| Compound | Symmetry | Theory | Result |
|---|---|---|---|
| TaRhAl$_{5}$ | P4/mmm | r2SCAN | C$_{33}$ 255.7 GPa; C$_{44}$ 80.39 GPa; Poisson's ratio ν$_{H}$ in the Hill approximation 0.278; longitudinal wave speed c$_{L}$ in a polycrystal 6.191 km s⁻¹; polycrystalline shear wave velocity 3.435 km s⁻¹; elastic-constant Debye temperature T$_{D}$ 451.9 K |
| Sc$_{3}$Ir$_{2}$Hg$_{3}$ | P-62m | PBEsol | C$_{33}$ 172.1 GPa; C$_{44}$ 47.66 GPa; Poisson's ratio ν$_{H}$ in the Hill approximation 0.328; longitudinal wave speed c$_{L}$ in a polycrystal 3.779 km s⁻¹; polycrystalline shear wave velocity 1.913 km s⁻¹; elastic-constant Debye temperature T$_{D}$ 239.8 K |
| Ca$_{2}$SF$_{2}$ | P-3m1 | LDA | C$_{33}$ 148.5 GPa; C$_{44}$ 55.25 GPa; Poisson's ratio ν$_{H}$ in the Hill approximation 0.265; longitudinal wave speed c$_{L}$ in a polycrystal 6.789 km s⁻¹; polycrystalline shear wave velocity 3.837 km s⁻¹; elastic-constant Debye temperature T$_{D}$ 502.8 K |
| CsNbS$_{2}$ | P-6m2 | vdW-DF-C09 | C$_{33}$ 197.4 GPa; C$_{44}$ 44.89 GPa; Poisson's ratio ν$_{H}$ in the Hill approximation 0.247; longitudinal wave speed c$_{L}$ in a polycrystal 5.145 km s⁻¹; polycrystalline shear wave velocity 2.983 km s⁻¹; elastic-constant Debye temperature T$_{D}$ 353.6 K |
| Mg2TaO3 | P-3m1 | r2SCAN | C$_{33}$ 442.7 GPa; C$_{44}$ 137.4 GPa; Poisson's ratio ν$_{H}$ in the Hill approximation 0.251; longitudinal wave speed c$_{L}$ in a polycrystal 6.950 km s⁻¹; polycrystalline shear wave velocity 4.006 km s⁻¹; elastic-constant Debye temperature T$_{D}$ 621.0 K |
| Ba2TaGeO6 | P4/mmm | HSE06 | C$_{33}$ 131.1 GPa; C$_{44}$ 93.26 GPa; Poisson's ratio ν$_{H}$ in the Hill approximation 0.203; longitudinal wave speed c$_{L}$ in a polycrystal 5.602 km s⁻¹; polycrystalline shear wave velocity 3.421 km s⁻¹; elastic-constant Debye temperature T$_{D}$ 471.4 K |
| Zr$_{2}$SnS$_{2}$Se$_{4}$ | P3m1 | rVV10 | C$_{33}$ 39.86 GPa; C$_{44}$ 8.26 GPa; Poisson's ratio ν$_{H}$ in the Hill approximation 0.262 |
| LaCoAs | I4$_{1}$md | PBEsol | C$_{33}$ 180.5 GPa; C$_{44}$ 36.09 GPa; Poisson's ratio ν$_{H}$ in the Hill approximation 0.339; longitudinal wave speed c$_{L}$ in a polycrystal 4.660 km s⁻¹; polycrystalline shear wave velocity 2.299 km s⁻¹; elastic-constant Debye temperature T$_{D}$ 284.9 K |
| Na$_{2}$TiWN$_{4}$ | I-4 | r2SCAN | C$_{33}$ 96.90 GPa; C$_{44}$ 48.67 GPa; Poisson's ratio ν$_{H}$ in the Hill approximation 0.282; longitudinal wave speed c$_{L}$ in a polycrystal 5.167 km s⁻¹; polycrystalline shear wave velocity 2.846 km s⁻¹; elastic-constant Debye temperature T$_{D}$ 385.2 K |
| Sc6Zn7 | R-3m | PBEsol | C$_{33}$ 120.8 GPa; C$_{44}$ 36.13 GPa; Poisson's ratio ν$_{H}$ in the Hill approximation 0.315; longitudinal wave speed c$_{L}$ in a polycrystal 4.858 km s⁻¹; polycrystalline shear wave velocity 2.523 km s⁻¹; elastic-constant Debye temperature T$_{D}$ 323.1 K |
| NbRu4Al3 | P4/mmm | HSE06 | C$_{33}$ 444.1 GPa; C$_{44}$ 101.8 GPa; Poisson's ratio ν$_{H}$ in the Hill approximation 0.278; longitudinal wave speed c$_{L}$ in a polycrystal 6.839 km s⁻¹; polycrystalline shear wave velocity 3.794 km s⁻¹; elastic-constant Debye temperature T$_{D}$ 525.3 K |
| Nb3WMo4 | P4/mmm | r2SCAN | C$_{33}$ 423.9 GPa; C$_{44}$ 70.05 GPa; Poisson's ratio ν$_{H}$ in the Hill approximation 0.328; longitudinal wave speed c$_{L}$ in a polycrystal 5.849 km s⁻¹; polycrystalline shear wave velocity 2.958 km s⁻¹; elastic-constant Debye temperature T$_{D}$ 388.3 K |
| V4WC4P | R-3m | PBEsol | C$_{33}$ 449.6 GPa; C$_{44}$ 98.27 GPa; Poisson's ratio ν$_{H}$ in the Hill approximation 0.317; longitudinal wave speed c$_{L}$ in a polycrystal 7.528 km s⁻¹; polycrystalline shear wave velocity 3.895 km s⁻¹; elastic-constant Debye temperature T$_{D}$ 603.2 K |
| FeAlGe | P4/nmm | r2SCAN | C$_{33}$ 309.6 GPa; C$_{44}$ 73.55 GPa; Poisson's ratio ν$_{H}$ in the Hill approximation 0.246; longitudinal wave speed c$_{L}$ in a polycrystal 6.568 km s⁻¹; polycrystalline shear wave velocity 3.813 km s⁻¹; elastic-constant Debye temperature T$_{D}$ 521.6 K |
| LuCuAl4Ge2 | R-3m | PBEsol | C$_{33}$ 160.3 GPa; C$_{44}$ 61.71 GPa; Poisson's ratio ν$_{H}$ in the Hill approximation 0.241; longitudinal wave speed c$_{L}$ in a polycrystal 5.382 km s⁻¹; polycrystalline shear wave velocity 3.146 km s⁻¹; elastic-constant Debye temperature T$_{D}$ 395.5 K |
| SrAuSeF | P4/nmm | PBEsol | C$_{33}$ 73.83 GPa; C$_{44}$ 31.25 GPa; Poisson's ratio ν$_{H}$ in the Hill approximation 0.321; longitudinal wave speed c$_{L}$ in a polycrystal 3.562 km s⁻¹; polycrystalline shear wave velocity 1.830 km s⁻¹; elastic-constant Debye temperature T$_{D}$ 226.7 K |
| HfZrAl | P6$_{3}$/mmc | r2SCAN | C$_{33}$ 202.6 GPa; C$_{44}$ 68.03 GPa; Poisson's ratio ν$_{H}$ in the Hill approximation 0.264; longitudinal wave speed c$_{L}$ in a polycrystal 4.911 km s⁻¹; polycrystalline shear wave velocity 2.780 km s⁻¹; elastic-constant Debye temperature T$_{D}$ 338.2 K |
| Mo$_{4}$HfSiN$_{2}$ | P-6m2 | PBEsol | C$_{33}$ 363.0 GPa; C$_{44}$ 27.53 GPa; Poisson's ratio ν$_{H}$ in the Hill approximation 0.429; longitudinal wave speed c$_{L}$ in a polycrystal 5.215 km s⁻¹; polycrystalline shear wave velocity 1.841 km s⁻¹; elastic-constant Debye temperature T$_{D}$ 261.8 K |
| Lu$_{4}$Co$_{2}$NiZn | R-3m | PBEsol | C$_{33}$ 166.8 GPa; C$_{44}$ 48.61 GPa; Poisson's ratio ν$_{H}$ in the Hill approximation 0.301; longitudinal wave speed c$_{L}$ in a polycrystal 3.855 km s⁻¹; polycrystalline shear wave velocity 2.055 km s⁻¹; elastic-constant Debye temperature T$_{D}$ 263.6 K |
| Sc3Cu2Cd | P4/mmm | r2SCAN | C$_{33}$ 115.2 GPa; C$_{44}$ 59.84 GPa; Poisson's ratio ν$_{H}$ in the Hill approximation 0.284; longitudinal wave speed c$_{L}$ in a polycrystal 5.064 km s⁻¹; polycrystalline shear wave velocity 2.780 km s⁻¹; elastic-constant Debye temperature T$_{D}$ 348.6 K |
| ordered SnS$_{0.2}$Se$_{1.8}$ | P3m1 | rVV10 | C$_{33}$ 32.69 GPa; C$_{44}$ 9.09 GPa; Poisson's ratio ν$_{H}$ in the Hill approximation 0.290 |
| Ge$_{3}$SSe$_{5}$ | P31m | r²SCAN+D3(BJ) | C$_{33}$ 31.75 GPa; C$_{44}$ 9.26 GPa; Poisson's ratio ν$_{H}$ in the Hill approximation 0.249 |
| La$_{2}$Ni$_{2}$SnSiC$_{2}$ | P4mm | PBEsol | C$_{33}$ 192.9 GPa; C$_{44}$ 44.94 GPa; Poisson's ratio ν$_{H}$ in the Hill approximation 0.317; longitudinal wave speed c$_{L}$ in a polycrystal 5.155 km s⁻¹; polycrystalline shear wave velocity 2.668 km s⁻¹; elastic-constant Debye temperature T$_{D}$ 344.9 K |
| Nb3AlN2 | P63/mmc | HSEsol | C$_{33}$ 382.9 GPa; C$_{44}$ 149.1 GPa; Poisson's ratio ν$_{H}$ in the Hill approximation 0.296; longitudinal wave speed c$_{L}$ in a polycrystal 7.315 km s⁻¹; polycrystalline shear wave velocity 3.939 km s⁻¹; elastic-constant Debye temperature T$_{D}$ 560.8 K |